## ZnO(0001) (wurtzite, hydroxylated, 5.6 bridging OH/nm²), surface Zn atom (bonded to 3 O, and to O of the adsorbate; 1.3 Å below the adsorbate-free surface's top heavy atom) beside adsorbed atomic O, surface coverage 0.92 nm⁻²
HSE06 ΔSCF on r²SCAN+rVV10 geometries results
remark: the slab has an unscreened polarization field; the slab's own field lowers the top's lines by roughly 0.2 eV against the substrate's; a bond of the surface opens
binding energy offset of the zinc 2p3/2 photoemission peak from the substrate's own peak: 0.50 eV